First-principles data

At the SevenNet-l3i5 (machine-learned potential) level, the (100) surface of beta-Ga2O3 [C2/m] (6.1 Å film) shows a specific surface energy of 0.40 J/m2. According to MS2, the (001) surface plane of alpha-cristobalite SiO2 (8.8 Å film) (remark: doubtful: it includes the strain energy of another functional's geometry) has a specific surface energy of 2.16 J/m2. In experiments on SiO2 (amorphous, fused silica), the mean surface energy is 0.3 J/m² (approximate, solid-vapour). At the AM05 level, the (010) surface plane of Nb3AsP2 [Imm2] (5.1 Å film) (remark: doubtful: it includes the strain energy of another functional's geometry) shows a specific surface energy of 2.71 J/m2. According to PET-OMat-S (machine-learned potential), the (100) surface of CoNiGeSi [P21] (9.0 Å film) has a specific surface energy of 0.85 J/m2. According to revPBE, the (100) surface plane of Zn3SSe2 [Cmc2_1] (5.9 Å film) (remark: doubtful: it includes the strain energy of another functional's geometry) has a specific surface energy of 0.28 J/m2. At the PBE level, the (010) surface of TaNbP4 [Cm] (6.6 Å film) shows a specific surface energy of 1.84 J/m2. According to PBEsol, the (010) surface plane of FeCoNi [Imm2] (7.0 Å film) has a specific surface energy of 2.81 J/m2. According to PW91, the (11-20) surface of FeMo2 [P-3m1] (10.9 Å film) (remark: doubtful: it includes the strain energy of another functional's geometry) has a specific surface energy of 2.63 J/m2. According to vdW-DF, the (11-20) surface plane of Na3LiS4 [P-6m2] (4.3 Å film) (remark: doubtful: it includes the strain energy of another functional's geometry) has a specific surface energy of 0.49 J/m2. According to SevenNet-l3i5 (machine-learned potential), the (110) surface plane of B2 NiAl [Pm-3m] (12.0 Å film) has a specific surface energy of 1.50 J/m2. At the PBE level, the (10-11) surface of ilmenite-type LiNbO3 [R-3] (4.3 Å film) shows a specific surface energy of 0.68 J/m2. According to PBEsol, the (110) surface of FePt2Ni [Pmmm] (8.6 Å film) has a specific surface energy of 2.02 J/m2.